r²SCAN gives a Ga_Hf-La_Zr pair in hafnium zirconium oxide HfZrO4 (Pc) (ferroelectric orthorhombic phase with alternating (001) planes of Hf and Zr, q = -2) (remark: such values missed their lab check) an initial-state O 1s BE shift vs. pristine bulk (one atom, 3.2 Å from defect center) of -0.58 eV, an initial-state O 1s BE shift vs. pristine bulk (one atom, 3.3 Å from defect center) of -0.83 eV, an initial-state O 1s BE shift vs. pristine bulk (one atom, 3.4 Å from defect center) of -0.01 eV, an initial-state O 1s BE shift vs. pristine bulk (one atom, 3.5 Å from defect center) of -0.50 eV, an initial-state O 1s BE shift vs. pristine bulk (one atom, 3.6 Å from defect center) of -0.16 eV and an initial-state O 1s BE shift vs. pristine bulk (one atom, 3.8 Å from defect center) of -0.48 eV.
r²SCAN predicts that a Ba_Hf-F_i pair in monoclinic HfO2 (charge state -3, at the O site coordinated by 3 Hf at 2.04–2.14 Å) (remark: such values missed their lab check) has an initial-state O 1s BE shift vs. pristine bulk (one atom, 3.1 Å from defect center) of -0.93 eV, an initial-state O 1s BE shift vs. pristine bulk (one atom, 3.2 Å from defect center) of -0.89 eV, an initial-state O 1s BE shift vs. pristine bulk (one atom, 3.3 Å from defect center) of -0.77 eV, an initial-state O 1s BE shift vs. pristine bulk (one atom, 3.5 Å from defect center) of -0.76 eV, an initial-state O 1s BE shift vs. pristine bulk (one atom, 3.7 Å from defect center) of -0.59 eV and an O 1s ΔBE (initial state, defective minus perfect crystal, 2-atom average at 4.0 Å from the defect center) of -0.97 eV.
r²SCAN gives Li on Be's site next to a vacancy of O in wurtzite BeO (P63mc) (charge -1) (remark: such values missed their lab check) an initial-state O 1s BE shift vs. pristine bulk (one atom, 2.2 Å from defect center) of -1.51 eV, an O 1s ΔBE (initial state, defective minus perfect crystal, 2-atom average at 2.3 Å from the defect center) of -1.58 eV, an initial-state O 1s BE shift vs. pristine bulk (one atom, 2.5 Å from defect center) of -0.56 eV, an O 1s ΔBE (initial state, defective minus perfect crystal, 4-atom average at 2.8 Å from the defect center) of -0.56 eV and an initial-state O 1s BE shift vs. pristine bulk (one atom, 3.2 Å from defect center) of -0.49 eV.
r²SCAN predicts that an Y_La-H_i pair in A-type La2O3 (net charge +1 e) (remark: such values missed their lab check) has an initial-state O 1s BE shift vs. pristine bulk (one atom, 3.5 Å from defect center) of 0.07 eV, an initial-state O 1s BE shift vs. pristine bulk (one atom, 3.8 Å from defect center) of 0.10 eV, an initial-state O 1s BE shift vs. pristine bulk (one atom, 4.6 Å from defect center) of 0.19 eV, an initial-state O 1s BE shift vs. pristine bulk (one atom, 5.1 Å from defect center) of 0.18 eV and an initial-state O 1s BE shift vs. pristine bulk (one atom, 5.5 Å from defect center) of 0.17 eV.
r²SCAN predicts that a F_O-H_i pair in tetragonal SnO (net charge 0 e) (remark: such values missed their lab check) has an O 1s ΔBE (initial state, defective minus perfect crystal, 2-atom average at 2.5 Å from the defect center) of 0.07 eV, an O 1s ΔBE (initial state, defective minus perfect crystal, 2-atom average at 2.6 Å from the defect center) of 0.10 eV, an initial-state O 1s BE shift vs. pristine bulk (one atom, 3.8 Å from defect center) of 0.00 eV and an initial-state O 1s BE shift vs. pristine bulk (one atom, 4.9 Å from defect center) of 0.00 eV.
r²SCAN gives La on Zr's site next to Si on Zr's site in monoclinic ZrO2 (P21/c) (charge -1) (remark: such values missed their lab check) an initial-state O 1s BE shift vs. pristine bulk (one atom at 1.4 Å from the defect center, lower-valued of 2 distinct environments there) of 0.04 eV, an O 1s BE(defective) − BE(pristine), initial state only, single atom, higher-valued of 2 kinds of site at 1.4 Å from the defect centre of 0.13 eV, an initial-state O 1s BE shift vs. pristine bulk (one atom, 2.4 Å from defect center) of 0.24 eV, an initial-state O 1s BE shift vs. pristine bulk (one atom, 2.7 Å from defect center) of -0.19 eV, an initial-state O 1s BE shift vs. pristine bulk (one atom, 2.8 Å from defect center) of -0.54 eV and an initial-state O 1s BE shift vs. pristine bulk (one atom, 3.0 Å from defect center) of 0.23 eV.